Simulation summary

crystal, symmetry, case, theory, remark, result, measured
Ti2Al3Ge, Amm2, -, r²SCAN, -, V/N 15.8 Å³ per atom, -
AlB2-type B2Mg, "P6/mmm, No. 191", spin-orbit: if heavy, linear response in r2SCAN, -, electron-phonon coupling parameter λel-ph 0.67, "electron–phonon coupling constant = 0.9 (by McMillan's formula, from measured Tc and average phonon energy, mu* = 0.1 assumed)"
BaF4Pd, "I4/mcm, No. 140", element: F, "an NMR calculation (GIPAW in r2SCAN-L, calibrated on measured shifts)", -, average ¹⁹F isotropic chemical shift δ_iso -351 ppm, -
Ge3SeTe2, "P-3m1, No. 164", -, r2SCAN+rVV10, -, V/N 24.6 Å³ per atom, -
N2Sn (1 0 0), "Pa-3, No. 205", -, r²SCAN, -, surface energy σ 1.65 J/m2, -
GeSSe (0 0 1), "P2_1/c, No. 14", -, r²SCAN, -, surface energy σ 0.03 J/m2, -
Al2MnO4 spinel, -, "temperature: 300, grain: 20", HSE, without scattering by spins, "phonon thermal conductivity in the direction of highest conductivity at 300 K from HSE06 Boltzmann transport calculations 19.04 W/m·K; average isotopically pure lattice thermal conductivity at 300 K (BTE, HSE06) 19.05 W/m·K; BTE-calculated a-axis lattice thermal conductivity κL at T = 300 K at the HSE06 level 19.04 W/m·K; b-axis lattice thermal conductivity at 300 K (HSE06, phonon BTE) 19.04 W/m·K; lattice thermal cond. κ_latt ∥ c (T = 300 K, HSE06, Boltzmann eq.) 19.04 W/m·K", -
ScTe2Tl, "R-3m, No. 166", -, HSE, -, V/N 31.8 Å³ per atom, -